* In6P5Sb (space group #1), tin dopant on a phosphorus site (Sn_P) (site 4 of 5), 1 out of 15: r²SCAN (remark: doubtful: it includes the strain energy of another functional's geometry) substitution energy 1.7 eV